Computed values

1. wurtzite ZnO (#186), +1.5% uniaxial strain along [11-20], other dimensions held: PET-OMat-S+D3(BJ) (machine-learned potential) softest optical mode frequency at q = 0 (negative if unstable) 95.56 cm⁻¹
2. SiGe (Pmma), +3% biaxial strain in the (010) plane: AM05 softest optical mode frequency at q = 0 (negative if unstable) 107.2 cm⁻¹
3. AuAg2Pd3 (Amm2): PET-OMat-S (machine-learned potential) softest optical mode frequency at q = 0 (negative if unstable) 64.43 cm⁻¹
4. HfZrTi$_{2}$S$_{8}$ (#21): PBEsol softest optical mode frequency at q = 0 (negative if unstable) -113.4 cm⁻¹
5. KAgBr$_{2}$ (#164), +1.5% biaxial strain in the (0001) plane, other dimensions held: PBEsol softest optical mode frequency at q = 0 (negative if unstable) 56.67 cm⁻¹, average ε$_{∞}$ 3.799, isotropically averaged refractive index n(λ → ∞) 1.949, n$_{e}$ − n$_{o}$ -0.108
6. Sr$_{3}$In (#225): PW91 softest optical mode frequency at q = 0 (negative if unstable) 57.98 cm⁻¹
7. Ga$_{3}$AlO$_{6}$ (#146), +0.75% uniaxial strain along [0001]: PBEsol softest optical mode frequency at q = 0 (negative if unstable) 163.1 cm⁻¹, average ε$_{∞}$ 4.068, isotropically averaged refractive index n(λ → ∞) 2.017, n$_{e}$ − n$_{o}$ -0.020
8. tetragonal BeSO$_{4}$: PBE softest optical mode frequency at q = 0 (negative if unstable) 163.9 cm⁻¹, average ε$_{∞}$ 2.368
9. PdPtZn2 (P4/mmm): PBE softest optical mode frequency at q = 0 (negative if unstable) 101.0 cm⁻¹
10. fluorite-type PtAl$_{2}$ (#225), +2% biaxial strain in the (001) plane: PBEsol softest optical mode frequency at q = 0 (negative if unstable) 228.0 cm⁻¹
11. alpha-PbO: LDA softest optical mode frequency at q = 0 (negative if unstable) 88.58 cm⁻¹
12. Ba$_{2}$AsTaS$_{6}$ (#148): PET-OMat-S (machine-learned potential) softest optical mode frequency at q = 0 (negative if unstable) -160.8 cm⁻¹
13. WS$_{2}$, free-standing 2D crystal, +0.75% biaxial strain in its plane: LDA softest optical mode frequency at q = 0 (negative if unstable) 298.0 cm⁻¹
14. γ-InSe (R3m), at 1.5 GPa: vdW-DF2 softest optical mode frequency at q = 0 (negative if unstable) 36.49 cm⁻¹
15. CaSn2O3 (P4/nmm): LDA softest optical mode frequency at q = 0 (negative if unstable) 37.83 cm⁻¹
16. BaTiO$_{3}$ (#221), on the lattice of PbTiO3: SevenNet-l3i5 (machine-learned potential) softest optical mode frequency at q = 0 (negative if unstable) -129.6 cm⁻¹
17. α-GaN: LDA softest optical mode frequency at q = 0 (negative if unstable) 136.3 cm⁻¹
18. Ti$_{4}$AlN$_{5}$ (#166): MACE-MPA-0 (machine-learned potential) softest optical mode frequency at q = 0 (negative if unstable) 112.0 cm⁻¹
19. HgTe (#216), +0.8% uniaxial strain along [001]: PBEsol softest optical mode frequency at q = 0 (negative if unstable) 108.6 cm⁻¹
20. Ta$_{3}$Nb$_{3}$CN$_{2}$ (#156): MACE-MPA-0 (machine-learned potential) softest optical mode frequency at q = 0 (negative if unstable) 33.73 cm⁻¹
21. PdBi (#194): CHGNet 0.3.0 (machine-learned potential) softest optical mode frequency at q = 0 (negative if unstable) 26.18 cm⁻¹
22. LuSc$_{2}$N$_{3}$ (#71), +1.6% uniaxial strain along [001]: r²SCAN softest optical mode frequency at q = 0 (negative if unstable) 170.2 cm⁻¹
23. B20 RuSi, +1.5% biaxial strain in the (001) plane, other dimensions held: CHGNet 0.3.0 (machine-learned potential) softest optical mode frequency at q = 0 (negative if unstable) 58.00 cm⁻¹
24. Si (#12), +3.6% uniaxial strain along [100]: Tersoff (force field) softest optical mode frequency at q = 0 (negative if unstable) 98.66 cm⁻¹